Formula, Space group, Method, Magnetic moment [μB per atom]
monoclinic CrPU, No. 11, r2SCAN, 0.00
rhombohedral Co2PdSc4, No. 166, r2SCAN, 0.00
tetragonal FeRu5V4, No. 123, r2SCAN, 0.21
triclinic CuO4Se, No. 2, r2SCAN+U, 0.00